Simulation summary

formula & system & method & remark & isotropic ²⁹Si hyperfine coupling a [MHz] & axial ²⁹Si hyperfine coupling b (A∥ = a + 2b) [MHz] \\
\hline
4H-carborundum & fluorine substitutional on carbon complexed with an aluminum substitutional on silicon (F_C–Al_Si), 4H polytype, charge +1, spin 1/2, on the hexagonal site of Si and the quasi-cubic site of C, about Cs symmetry, nucleus: Si with 4 C at 1.87 to 1.89 Å, 3.08 Å from the atom with the most spin & r2SCAN on HSE06 geometries & this charge is never the stable one; the isotropic part lacks core polarization & -26.9 & -0.76 \\